Calculated properties

- GeBi₂S₂Te₂, 2D sheet, +0.5% biaxial strain in its plane: PBE+SOC (remark: doubtful) E_vac − E_F 5.4 eV
- Ga₂Se₂Te, 2D sheet: DFT (LDA) (remark: doubtful) E_vac − E_F 5.3 eV
- FeI₂ (ferrous iodide), 2D sheet: DFT-r2SCAN E_vac − E_F 5.1 eV
- NaGaSSe, sheet, on the lattice of InGaSSe: PBE+SOC (remark: doubtful) E_vac − E_F 7.3 eV
- TaSnS2Se2, sheet, +1.6% biaxial strain in its plane: DFT (LDA) (remark: doubtful) E_vac − E_F 5.5 eV
- NbWSe3S, sheet: DFT-PBEsol E_vac − E_F 5.5 eV
- ordered Hf₀.₅Zr₀.₅SnSe₄, 2D sheet, +2.4% uniaxial strain along a shortest lattice vector: optB88-vdW E_vac − E_F 6.2 eV
- MoVS3Te, sheet: DFT-PBEsol (remark: doubtful) E_vac − E_F 5.9 eV
- VS₂ (vanadium disulfide), 2D sheet: WC E_vac − E_F 5.5 eV
- WHfTe₄, 2D sheet, on the lattice of WMoTe4: DFT-HSE06 (remark: doubtful: this k-mesh is coarse for a metal) E_vac − E_F 5.0 eV
- VNbS₄, 2D sheet: optB86b-vdW E_vac − E_F 6.1 eV
- VGe2As, sheet: DFT-PBE E_vac − E_F 4.4 eV
- NbMoTe₄, 2D sheet, +1% biaxial strain in its plane: DFT (LDA) E_vac − E_F 5.3 eV
- SrSbSe₂Br, 2D sheet: DFT-PBEsol E_vac − E_F 4.7 eV
- HfTi₂Se₅Te, 2D sheet: DFT-PBE (remark: doubtful) E_vac − E_F 5.2 eV
- TiGePTe₂, 2D sheet, +1% biaxial strain in its plane: DFT-PBEsol (remark: doubtful) E_vac − E_F 5.0 eV
- HfTi₂Se₆, 2D sheet, +1.2% uniaxial strain in its plane, at right angles to a shortest lattice vector: DFT-PBEsol E_vac − E_F 5.3 eV
- Zr₂HfSnTe₈, 2D sheet: DFT (LDA) E_vac − E_F 5.4 eV
- NbMoSe₃Te, 2D sheet: DFT (LDA) (remark: doubtful) E_vac − E_F 5.7 eV
- VSnSe₃S, 2D sheet, -0.8% biaxial strain in its plane: RPBE (remark: doubtful) E_vac − E_F 5.3 eV
- CuO (copper(II) oxide), 2D sheet: DFT-PBEsol E_vac − E_F 5.4 eV
- WNbS₃Se, 2D sheet, +0.75% uniaxial strain in its plane, at right angles to a shortest lattice vector: DFT-r2SCAN (remark: doubtful) E_vac − E_F 6.0 eV
- TiSe2, sheet: HSEsol (remark: doubtful: this k-mesh is coarse for a metal) E_vac − E_F 5.3 eV
- PbGeCTe, sheet, -2% biaxial strain in its plane: rSCAN (remark: doubtful) E_vac − E_F 3.1 eV
- NbW₂S₅Se, 2D sheet: DFT-PBEsol (remark: doubtful) E_vac − E_F 5.8 eV
- MnFeSSe, 2D sheet, +2.4% uniaxial strain in its plane, at right angles to a shortest lattice vector, other dimensions held: DFT-PBEsol (remark: doubtful) E_vac − E_F 4.6 eV
- FeCoO₄, 2D sheet: DFT (LDA) E_vac − E_F 7.9 eV
- VSnSe4, sheet, -2% uniaxial strain in its plane, at right angles to a shortest lattice vector: DFT-r2SCAN E_vac − E_F 5.7 eV
- NbSe₂ (niobium diselenide), 2D sheet, +1% biaxial strain in its plane: DFT (LDA) E_vac − E_F 5.8 eV
- LiS₄Br, 2D sheet: revPBE E_vac − E_F 5.0 eV
- Sn₂VSe₆, 2D sheet: DFT-r2SCAN E_vac − E_F 5.8 eV
- NbWS₄, 2D sheet, +2% biaxial strain in its plane: DFT (LDA) E_vac − E_F 6.1 eV